First-principles data

Calculations on the (11-22) surface of Hf (space group P6/mmm) with r2SCAN yield a workfunction of 3.79 eV. Measurements on Hf (hcp, P63/mmc) find a work function of 3.9 eV (photoemission).